Formula; System; Method; Remark; Result
extra H atom at an interstitial site near the amorphous Al₂O₃/amorphous Si₃N₄ interface; 2.4 Å into the amorphous Si3N4 from interface 2, bonded to 1 N at charge +1, bonded to 1 Si at charge -1; TASK; "one site in one model; one charge is only metastable; not converged with the cell's size; the same calculation in HSE06 missed its lab check"; transition level above valence band of amorphous Si3N4 (0/-1) -0.09 eV
N interstitial defect near the interface between SiO₂ and the underlying Si₃N₄; 1.2 Å into the amorphous SiO2 from interface 1, bonded to 1 N at charge +3, bonded to 3 Si at charge -3; HISS; "one site in one model; one charge is only metastable; its rebonding leaves an atom further out short of a bond; not converged with the cell's size; the same calculation in HSE06 missed its lab check"; transition level above valence band of amorphous Si3N4 (+3/+2) -0.65 eV